We ran r²SCAN on LuYSc₂O₆ [Imm2] and found that its hole mass (harmonic mean over directions) is 1.154 m_e.

When a sheet of ZnBi2Te4 (+2.4% biaxial strain in its plane) is calculated with revPBE (remark: doubtful), the hole mass (harmonic mean over directions) is 0.457 m_e.